## alpha-quartz silica, (N(O) + Mg(Si)) complex, charge -1, spin 1, about C1 symmetry, nucleus: Mg with 3 O at 1.84 to 1.86 Å and 1 N at 2.12 Å, part of the defect, 2.12 Å from the atom with the most spin
r²SCAN on HSE06 geometries results
quadrupole coupling eQVzz/h of ²⁵Mg: 21.7 MHz
net spin on the atom (in its Voronoi cell): -0.001 electrons

## [Ge(C3H3O4)(OH)3] dissolved in water, tetrahedral, singlet, ligand bound by 1 carboxyl O, protonated at carboxyl O; ligand, in any protonation state: malonate
B3LYP-D4/C-PCM with no outer waters results
O-H bond length of the most positive H: 0.977 Å
zero-point energy: 279.3 kJ/mol
coordination number of Ge: 4

## amorphous In-Ga-Zn oxide (In:Ga:Zn = 3:1:2), O atom (of a hydroxyl; neighbours In at 2.29 Å (which has 6 O), In at 2.32 Å (5 O), In at 2.37 Å (4 O); H at 0.977 Å; 0.98 Å from the defect) at interstitial H (charge -1; as a hydroxyl; nearest metals In at 2.7 Å, In at 2.8 Å, In at 2.8 Å, Ga at 2.9 Å and Zn at 3.3 Å)
HSE06 ΔSCF on r²SCAN geometries results
remark: a learned potential made the glass; it may ionize in a larger cell; metals trap two of the electrons, and in HSE06 such forms are almost never as stable as charge +1; without the cell's charged background, about 0.2 eV higher per unit of positive charge
core-level O 1s binding-energy shift (relative to its element's mean in the defect-free film): 1.47 eV

## wurtzite ZnO in P63mc, Ag on Zn's site next to interstitial Zn, charge +1, atom: Ag with 5 O at 2.12 to 2.59 Å and 5 Zn at 2.40 to 2.66 Å, part of the defect
DFT (r2SCAN) results
Bader charge of Ag (ground state): 0.49 e

## the gas-phase dissociative electron attachment e⁻ + SiClBrI2 → SiBrI2 + Cl⁻
PBE0-D3(BJ)//ωB97X-D3(BJ) results
remark: not checked against measurements
thermochemical threshold energy at 0 K: 0.72 eV

## ditantalum nitride in P-31m, Cu diffusing by the vacancy mechanism, substituting for Ta, as a complex with a vacant Ta site
RPBE on r²SCAN geometries results
remark: not checked against measurements
solute-vacancy binding energy (positive if they attract): 0.13 eV

## Sn at the [0001]-tilt Σ7 (21-30) symmetric grain boundary in hcp Ru, boundary loaded with 1.64 solute atoms per nm²
RPBE results
remark: the same calculation in r2SCAN missed its lab check
segregation energy from its most stable site in bulk Ru (negative if bound) (most stable site): -1.50 eV

## Hf0.5Zr0.5O2 in the polar orthorhombic Pca2_1 structure with Gd replacing 6.25% and Ga replacing 6.25% of the cations, charge-balanced by vacancies on 3.12% of the O sites, σ = 0, Hf14Zr14Gd2Ga2O62 SQS (one configuration), homogeneous P reversal through P4_2/nmc
r²SCAN+rVV10 results
remark: not checked against measurements; the reversed state isn't stable
barrier to reach the tetragonal phase: 10.4 meV per formula unit